Relaxed structures from a DFT study of Ag on Si's site at the Frank partial of interstitial type in Si (Fd-3m)

They can include metastable forms and reference structures, such as a clean host or a free molecule. Learned potentials proposed many of the starting structures, and made any amorphous part.

The defect in the dipole's cell (AgSi623, charge -1), relaxed in r2SCAN:
624
Lattice="20.0514 -20.3168 -0.0005 20.2121 20.3168 -0.0013 0 0 15.3992" pbc="T T T"
Si 25.354 -12.397 0.018
Si 18.651 -9.76 0.018
Si 14.119 -9.16 0.007
Si 20.9 -9.01 0.036
Si 14.139 -6.769 0.042
Si 25.572 6.788 0.031
Si 18.799 9.019 0.034
Si 25.584 9.181 -0.003
Si 21.048 9.77 0.013
Si 14.333 12.397 0.019
Si 25.372 -10.054 0.051
Si 27.656 -9.526 0.092
Si 27.655 -7.146 0.102
Si 20.932 -6.658 0.071
Si 29.911 -6.551 0.102
Si 23.212 -5.97 0.086
Si 16.374 -5.897 0.064
Si 29.958 -4.152 0.123
Si 23.27 -3.593 0.117
Si 16.39 -3.517 0.112
Si 25.566 -2.897 0.132
Si 11.802 -2.812 0.119
Si 18.671 -2.738 0.117
Si 21.05 2.748 0.112
Si 27.93 2.836 0.096
Si 23.33 3.527 0.098
Si 16.456 3.601 0.13
Si 23.338 5.91 0.054
Si 16.498 5.977 0.092
Si 9.777 6.559 0.126
Si 18.777 6.668 0.07
Si 12.041 7.141 0.111
Si 12.038 9.523 0.091
Si 14.322 10.054 0.053
Si 25.64 -0.479 0.21
Si 18.726 -0.367 0.178
Si 21.006 0.375 0.17
Si 14.168 2.893 0.16
Si 9.757 4.163 0.174
Si 27.937 0.339 0.303
Si 14.179 0.472 0.274
Si 11.916 -0.295 0.425
Si 8.294 -1.337 1.477
Si 6.006 -1.135 1.605
Si 31.539 1.45 1.556
Si 33.755 -1.132 1.717
Si 5.947 1.126 1.661
Si 33.776 1.137 1.703
Si 3.836 1.954 1.748
Si 37.784 1.976 1.742
Si 22.073 18.352 1.742
Si 19.724 -19.147 1.76
Si 17.55 -15.997 1.848
Si 6.384 -4.764 1.843
Si 8.503 -3.632 1.842
Si 35.86 -1.951 1.787
Si 22.125 16.01 1.84
Si 19.923 19.158 1.765
Si 24.113 -16.063 1.875
Si 19.746 -15.206 1.863
Si 26.441 -13.254 1.942
Si 13.098 -13.18 1.878
Si 19.752 -12.874 1.902
Si 15.275 -12.215 1.896
Si 21.987 -12.146 1.92
Si 15.282 -9.862 1.928
Si 10.812 -9.568 1.894
Si 17.509 -9.011 1.947
Si 10.858 -7.191 1.889
Si 33.341 -4.764 1.92
Si 35.63 -4.25 1.884
Si 31.229 3.709 1.88
Si 6.358 4.738 1.9
Si 33.326 4.821 1.86
Si 28.847 7.221 1.883
Si 22.198 9.03 1.94
Si 28.89 9.598 1.889
Si 24.425 9.89 1.919
Si 17.702 12.155 1.919
Si 24.431 12.248 1.886
Si 19.937 12.884 1.898
Si 26.613 13.228 1.866
Si 19.932 15.216 1.859
Si 28.741 -10.443 2.021
Si 22.014 -9.809 1.958
Si 24.29 -9.181 1.978
Si 30.999 -7.489 2.016
Si 24.319 -6.816 2.008
Si 17.529 -6.65 1.984
Si 26.6 -6.198 2.028
Si 12.981 -6.029 1.971
Si 19.792 -5.878 1.998
Si 12.971 -3.593 2.033
Si 19.831 -3.514 2.035
Si 22.123 -2.786 2.044
Si 15.233 -2.736 2.044
Si 24.495 2.747 2.023
Si 19.893 3.527 2.033
Si 26.75 3.614 2.007
Si 19.921 5.892 1.996
Si 26.731 6.051 1.959
Si 13.109 6.206 2.039
Si 22.184 6.667 1.975
Si 15.39 6.824 2.013
Si 8.694 7.495 2.036
Si 15.41 9.187 1.98
Si 17.685 9.818 1.956
Si 10.954 10.447 2.017
Si 13.258 13.238 1.958
Si 26.659 -3.788 2.054
Si 28.938 -3.129 2.086
Si 22.178 -0.409 2.084
Si 24.466 0.346 2.109
Si 17.581 0.42 2.11
Si 17.603 2.796 2.056
Si 10.791 3.155 2.133
Si 13.071 3.798 2.076
Si 15.312 -0.341 2.169
Si 28.898 -0.682 2.367
Si 10.873 0.717 2.427
Si 8.819 -0.066 3.341
Si 30.92 0.117 3.339
Si 5.025 -1.923 3.552
Si 32.56 -1.572 3.642
Si 7.141 1.595 3.584
Si 34.719 1.947 3.629
Si 20.744 -18.345 3.692
Si 2.868 -1.158 3.659
Si 36.857 -1.144 3.705
Si 2.832 1.155 3.672
Si 36.856 1.17 3.698
Si 18.937 18.351 3.709
Si 20.824 -16.002 3.784
Si 23.042 -15.265 3.803
Si 16.472 -15.223 3.784
Si 23.077 -12.951 3.843
Si 16.436 -12.901 3.818
Si 18.648 -12.096 3.832
Si 11.957 -10.225 3.822
Si 9.708 -6.537 3.804
Si 5.178 -4.212 3.759
Si 9.727 -4.147 3.79
Si 32.259 -3.864 3.823
Si 7.441 3.88 3.822
Si 29.969 4.196 3.798
Si 34.52 4.237 3.773
Si 29.985 6.576 3.808
Si 32.125 7.73 3.802
Si 25.582 9.183 3.847
Si 27.742 10.256 3.814
Si 21.049 12.112 3.826
Si 27.784 12.619 3.796
Si 23.262 12.922 3.807
Si 16.616 12.954 3.847
Si 23.223 15.244 3.77
Si 16.647 15.268 3.809
Si 18.862 16.008 3.786
Si 25.357 -12.393 3.867
Si 25.376 -10.049 3.901
Si 18.654 -9.756 3.869
Si 27.66 -9.52 3.942
Si 14.12 -9.16 3.856
Si 20.902 -9.008 3.886
Si 14.139 -6.769 3.892
Si 20.931 -6.657 3.92
Si 23.21 -5.968 3.935
Si 16.375 -5.897 3.913
Si 27.91 2.837 3.947
Si 23.329 3.526 3.942
Si 23.337 5.909 3.902
Si 16.498 5.977 3.941
Si 18.777 6.668 3.918
Si 25.569 6.79 3.879
Si 18.799 9.019 3.884
Si 12.038 9.523 3.94
Si 21.048 9.77 3.862
Si 14.325 10.044 3.909
Si 14.34 12.383 3.879
Si 27.661 -7.137 3.951
Si 29.924 -6.55 3.957
Si 29.946 -4.151 3.99
Si 23.262 -3.592 3.967
Si 16.391 -3.517 3.96
Si 25.551 -2.883 3.984
Si 11.801 -2.812 3.968
Si 18.672 -2.738 3.963
Si 18.733 -0.366 4.019
Si 21.017 0.375 4.005
Si 21.05 2.749 3.959
Si 14.168 2.892 4.009
Si 16.456 3.601 3.978
Si 9.755 4.162 4.024
Si 9.776 6.558 3.976
Si 12.041 7.141 3.96
Si 25.552 -0.459 4.086
Si 14.178 0.471 4.121
Si 27.812 0.315 4.207
Si 11.915 -0.296 4.273
Si 8.289 -1.337 5.328
Si 31.405 1.36 5.329
Si 6 -1.135 5.458
Si 5.937 1.126 5.516
Si 33.69 1.155 5.503
Si 19.765 -19.148 5.633
Si 35.848 -1.944 5.626
Si 33.742 -1.107 5.578
Si 3.822 1.953 5.606
Si 37.84 1.983 5.629
Si 22.087 18.349 5.602
Si 19.941 19.157 5.631
Si 24.111 -16.065 5.726
Si 17.563 -15.992 5.705
Si 19.756 -15.202 5.718
Si 13.082 -13.203 5.724
Si 15.266 -12.229 5.745
Si 10.811 -9.568 5.745
Si 10.858 -7.19 5.74
Si 6.382 -4.762 5.693
Si 33.332 -4.731 5.749
Si 35.627 -4.246 5.729
Si 8.502 -3.631 5.692
Si 31.193 3.657 5.691
Si 6.357 4.738 5.75
Si 33.311 4.788 5.702
Si 28.838 7.229 5.737
Si 28.886 9.605 5.742
Si 24.429 12.25 5.737
Si 26.612 13.23 5.716
Si 19.937 15.213 5.715
Si 22.13 16.007 5.693
Si 26.44 -13.254 5.792
Si 19.756 -12.871 5.754
Si 21.99 -12.144 5.771
Si 15.276 -9.872 5.778
Si 22.014 -9.809 5.808
Si 24.289 -9.182 5.828
Si 17.504 -9.017 5.797
Si 17.524 -6.655 5.834
Si 12.981 -6.029 5.821
Si 19.787 -5.882 5.848
Si 19.92 5.891 5.845
Si 26.722 6.053 5.808
Si 22.183 6.668 5.823
Si 22.196 9.031 5.79
Si 15.413 9.181 5.834
Si 17.687 9.815 5.809
Si 24.423 9.893 5.768
Si 17.706 12.151 5.773
Si 19.94 12.882 5.751
Si 13.254 13.258 5.795
Si 28.742 -10.442 5.87
Si 31.002 -7.492 5.87
Si 24.314 -6.818 5.858
Si 26.594 -6.2 5.878
Si 26.634 -3.791 5.905
Si 12.972 -3.593 5.883
Si 19.823 -3.518 5.885
Si 28.911 -3.146 5.948
Si 22.112 -2.788 5.894
Si 15.234 -2.736 5.892
Si 22.138 -0.411 5.946
Si 24.478 2.749 5.877
Si 17.602 2.796 5.904
Si 19.891 3.527 5.88
Si 26.736 3.614 5.86
Si 13.072 3.797 5.925
Si 13.11 6.204 5.888
Si 15.392 6.82 5.866
Si 8.693 7.495 5.885
Si 10.956 10.444 5.867
Si 15.313 -0.341 6.015
Si 17.582 0.419 5.953
Si 24.405 0.351 5.981
Si 10.793 3.154 5.982
Si 28.829 -0.703 6.216
Si 10.877 0.716 6.275
Si 8.824 -0.067 7.188
Si 30.863 0.084 7.172
Si 5.026 -1.924 7.41
Si 7.148 1.596 7.429
Si 32.53 -1.579 7.488
Si 2.869 -1.159 7.523
Si 2.831 1.154 7.542
Si 36.805 1.171 7.528
Si 34.654 1.943 7.453
Si 20.742 -18.346 7.576
Si 20.826 -16.003 7.641
Si 16.464 -15.228 7.634
Si 5.18 -4.213 7.612
Si 9.728 -4.146 7.639
Si 36.832 -1.143 7.555
Si 29.967 4.175 7.633
Si 34.507 4.235 7.623
Si 29.986 6.565 7.648
Si 27.782 12.624 7.645
Si 23.224 15.244 7.624
Si 18.857 16.011 7.635
Si 18.919 18.355 7.56
Si 23.043 -15.266 7.655
Si 23.076 -12.952 7.694
Si 16.43 -12.906 7.668
Si 25.356 -12.395 7.718
Si 18.642 -12.1 7.682
Si 11.957 -10.231 7.671
Si 18.65 -9.759 7.719
Si 14.118 -9.164 7.706
Si 20.899 -9.011 7.735
Si 14.137 -6.772 7.742
Si 9.708 -6.535 7.654
Si 32.25 -3.873 7.67
Si 7.443 3.881 7.671
Si 25.563 6.794 7.728
Si 32.124 7.722 7.652
Si 18.801 9.018 7.736
Si 25.579 9.186 7.696
Si 21.049 9.769 7.714
Si 27.737 10.262 7.664
Si 21.051 12.11 7.68
Si 14.336 12.397 7.72
Si 23.262 12.922 7.661
Si 16.615 12.958 7.695
Si 16.641 15.273 7.658
Si 25.374 -10.052 7.751
Si 27.658 -9.523 7.791
Si 27.656 -7.141 7.8
Si 20.926 -6.66 7.77
Si 29.92 -6.558 7.808
Si 23.204 -5.973 7.785
Si 16.372 -5.899 7.763
Si 29.937 -4.161 7.841
Si 23.249 -3.596 7.818
Si 16.388 -3.519 7.811
Si 25.534 -2.888 7.837
Si 11.803 -2.812 7.818
Si 18.667 -2.74 7.815
Si 21.04 2.749 7.81
Si 27.897 2.83 7.795
Si 23.317 3.531 7.794
Si 16.458 3.598 7.829
Si 23.331 5.913 7.753
Si 16.5 5.973 7.792
Si 9.777 6.558 7.825
Si 18.779 6.666 7.77
Si 12.042 7.139 7.809
Si 12.039 9.52 7.789
Si 14.324 10.053 7.753
Si 25.521 -0.464 7.934
Si 18.715 -0.368 7.873
Si 20.987 0.376 7.862
Si 14.17 2.892 7.859
Si 9.757 4.162 7.873
Si 14.182 0.471 7.971
Si 11.919 -0.295 8.123
Si 27.778 0.306 8.058
Si 31.381 1.364 9.142
Si 8.299 -1.336 9.177
Si 6.012 -1.135 9.307
Si 33.703 -1.106 9.438
Si 5.955 1.126 9.365
Si 33.662 1.155 9.352
Si 19.698 -19.148 9.492
Si 6.385 -4.763 9.545
Si 8.505 -3.632 9.542
Si 35.816 -1.939 9.478
Si 3.845 1.955 9.456
Si 37.75 1.972 9.494
Si 31.182 3.656 9.536
Si 22.124 16.01 9.543
Si 22.064 18.352 9.456
Si 19.91 19.157 9.49
Si 24.115 -16.062 9.577
Si 17.547 -16.001 9.558
Si 19.744 -15.21 9.568
Si 26.442 -13.254 9.642
Si 13.079 -13.209 9.577
Si 19.747 -12.878 9.605
Si 15.261 -12.233 9.595
Si 21.983 -12.15 9.622
Si 15.273 -9.875 9.629
Si 10.81 -9.569 9.593
Si 17.501 -9.02 9.647
Si 10.857 -7.191 9.588
Si 33.327 -4.733 9.6
Si 35.62 -4.243 9.579
Si 6.36 4.738 9.6
Si 33.303 4.78 9.556
Si 28.837 7.226 9.578
Si 22.197 9.03 9.642
Si 28.885 9.602 9.585
Si 24.425 9.891 9.621
Si 17.702 12.155 9.624
Si 24.431 12.248 9.588
Si 19.937 12.884 9.601
Si 26.613 13.228 9.568
Si 13.252 13.257 9.643
Si 19.93 15.216 9.565
Si 28.741 -10.444 9.719
Si 22.009 -9.814 9.658
Si 24.284 -9.187 9.677
Si 31.001 -7.502 9.717
Si 24.308 -6.824 9.707
Si 17.521 -6.658 9.684
Si 26.588 -6.209 9.728
Si 12.98 -6.03 9.67
Si 19.783 -5.885 9.699
Si 12.971 -3.594 9.733
Si 19.818 -3.521 9.736
Si 22.105 -2.791 9.747
Si 15.233 -2.737 9.744
Si 24.468 2.748 9.724
Si 19.891 3.526 9.736
Si 26.723 3.617 9.706
Si 19.921 5.891 9.698
Si 26.718 6.054 9.654
Si 13.11 6.205 9.738
Si 22.183 6.667 9.678
Si 15.391 6.822 9.712
Si 8.694 7.494 9.734
Si 15.412 9.184 9.679
Si 17.686 9.818 9.658
Si 10.957 10.438 9.715
Si 26.624 -3.802 9.751
Si 28.899 -3.156 9.792
Si 22.12 -0.414 9.793
Si 24.377 0.349 9.825
Si 17.581 0.419 9.813
Si 17.602 2.795 9.758
Si 10.793 3.155 9.832
Si 13.073 3.797 9.775
Si 15.312 -0.341 9.87
Si 28.805 -0.709 10.037
Si 10.88 0.717 10.125
Si 8.829 -0.068 11.04
Si 30.824 0.1 10.985
Si 5.03 -1.925 11.253
Si 7.155 1.595 11.283
Si 20.748 -18.346 11.4
Si 32.486 -1.574 11.358
Si 2.874 -1.159 11.362
Si 36.779 -1.146 11.425
Si 2.835 1.154 11.375
Si 36.705 1.167 11.409
Si 34.513 1.899 11.38
Si 18.879 18.358 11.418
Si 20.824 -16.004 11.487
Si 23.041 -15.266 11.504
Si 16.444 -15.244 11.485
Si 23.075 -12.953 11.543
Si 16.418 -12.918 11.519
Si 18.632 -12.108 11.532
Si 11.956 -10.229 11.519
Si 9.709 -6.537 11.504
Si 5.179 -4.213 11.46
Si 9.729 -4.148 11.489
Si 32.241 -3.875 11.518
Si 7.444 3.881 11.521
Si 29.95 4.188 11.473
Si 34.485 4.206 11.482
Si 29.982 6.571 11.492
Si 32.12 7.725 11.501
Si 25.583 9.182 11.548
Si 27.743 10.253 11.516
Si 21.05 12.111 11.528
Si 27.786 12.617 11.496
Si 23.262 12.922 11.509
Si 16.609 12.962 11.546
Si 23.223 15.243 11.471
Si 16.633 15.279 11.511
Si 18.849 16.013 11.485
Si 25.355 -12.397 11.567
Si 25.372 -10.055 11.6
Si 18.645 -9.766 11.569
Si 27.656 -9.528 11.64
Si 14.117 -9.163 11.556
Si 20.894 -9.017 11.586
Si 27.654 -7.148 11.649
Si 14.137 -6.771 11.592
Si 20.922 -6.665 11.62
Si 23.201 -5.979 11.636
Si 16.373 -5.899 11.614
Si 27.886 2.836 11.634
Si 23.336 5.91 11.606
Si 16.498 5.977 11.642
Si 18.778 6.667 11.62
Si 25.569 6.79 11.582
Si 18.8 9.019 11.585
Si 12.038 9.521 11.64
Si 21.048 9.77 11.564
Si 14.324 10.049 11.601
Si 14.334 12.39 11.568
Si 29.919 -6.574 11.651
Si 29.933 -4.185 11.675
Si 23.248 -3.604 11.669
Si 16.389 -3.518 11.662
Si 25.533 -2.901 11.687
Si 11.802 -2.812 11.669
Si 18.669 -2.74 11.668
Si 18.724 -0.367 11.731
Si 21.003 0.375 11.725
Si 21.047 2.748 11.664
Si 14.169 2.893 11.71
Si 23.326 3.528 11.652
Si 16.457 3.601 11.68
Si 9.758 4.163 11.723
Si 9.778 6.559 11.675
Si 12.042 7.14 11.659
Si 25.491 -0.481 11.763
Si 14.18 0.472 11.823
Si 27.721 0.312 11.851
Si 11.918 -0.295 11.974
Si 8.297 -1.338 13.027
Si 31.092 1.311 13.036
Si 6.009 -1.135 13.155
Si 5.949 1.126 13.211
Si 19.728 -19.15 13.315
Si 35.729 -1.919 13.345
Si 33.425 1.115 13.275
Si 3.837 1.954 13.299
Si 37.789 1.972 13.303
Si 22.076 18.349 13.293
Si 19.927 19.156 13.319
Si 24.114 -16.064 13.425
Si 17.549 -16.002 13.402
Si 19.744 -15.208 13.415
Si 13.07 -13.211 13.427
Si 15.254 -12.234 13.445
Si 10.812 -9.569 13.444
Si 10.859 -7.191 13.439
Si 6.385 -4.765 13.393
Si 33.324 -4.747 13.447
Si 35.608 -4.233 13.429
Si 8.504 -3.633 13.392
Si 33.574 -1.144 13.373
Si 31.15 3.635 13.37
Si 6.359 4.737 13.449
Si 33.279 4.777 13.4
Si 28.85 7.217 13.438
Si 28.891 9.595 13.44
Si 24.431 12.248 13.437
Si 19.936 12.884 13.449
Si 26.614 13.227 13.416
Si 19.93 15.216 13.412
Si 22.125 16.008 13.39
Si 26.44 -13.255 13.491
Si 19.749 -12.877 13.452
Si 21.984 -12.149 13.47
Si 15.272 -9.875 13.478
Si 22.01 -9.813 13.507
Si 24.285 -9.187 13.527
Si 17.501 -9.019 13.497
Si 17.523 -6.657 13.535
Si 12.981 -6.029 13.52
Si 19.787 -5.883 13.55
Si 19.921 5.891 13.547
Si 26.731 6.05 13.507
Si 22.184 6.667 13.527
Si 22.198 9.03 13.491
Si 15.41 9.187 13.53
Si 17.685 9.818 13.506
Si 24.425 9.89 13.47
Si 17.702 12.154 13.47
Si 13.247 13.249 13.487
Si 28.74 -10.445 13.57
Si 30.996 -7.499 13.572
Si 24.312 -6.824 13.556
Si 26.592 -6.21 13.578
Si 26.647 -3.804 13.598
Si 12.971 -3.593 13.583
Si 19.825 -3.518 13.588
Si 28.925 -3.145 13.604
Si 22.115 -2.789 13.6
Si 15.233 -2.736 13.594
Si 24.49 2.745 13.581
Si 17.603 2.796 13.607
Si 19.892 3.527 13.586
Si 26.748 3.613 13.567
Si 13.072 3.799 13.626
Si 13.109 6.206 13.589
Si 15.39 6.824 13.564
Si 8.693 7.493 13.584
Si 10.954 10.441 13.567
Si 28.868 -0.696 13.702
Si 22.155 -0.412 13.657
Si 15.312 -0.341 13.72
Si 24.431 0.344 13.695
Si 17.581 0.42 13.663
Si 10.793 3.155 13.683
Si 10.877 0.718 13.975
Si 8.825 -0.067 14.889
Si 5.028 -1.925 15.101
Ag 30.65 0.11 15.123
Si 7.15 1.596 15.13
Si 34.592 1.927 15.127
Si 20.745 -18.346 15.242
Si 2.872 -1.159 15.208
Si 36.812 -1.146 15.239
Si 2.833 1.154 15.222
Si 36.76 1.169 15.203
Si 18.904 18.357 15.242
Si 20.824 -16.004 15.334
Si 16.447 -15.235 15.328
Si 5.179 -4.214 15.308
Si 9.728 -4.148 15.339
Si 32.397 -1.636 15.323
Si 34.488 4.223 15.315
Si 27.785 12.618 15.345
Si 23.223 15.243 15.32
Si 18.851 16.013 15.331
Si 23.041 -15.266 15.352
Si 23.075 -12.953 15.392
Si 16.425 -12.91 15.364
Si 18.639 -12.102 15.38
Si 11.959 -10.227 15.37
Si 9.709 -6.537 15.354
Si 32.282 -3.925 15.395
Si 7.443 3.881 15.371
Si 29.998 4.17 15.355
Si 30.001 6.559 15.354
Si 32.125 7.729 15.356
Si 27.743 10.254 15.364
Si 21.05 12.111 15.376
Si 23.262 12.922 15.358
Si 16.611 12.96 15.391
Si 16.635 15.275 15.352
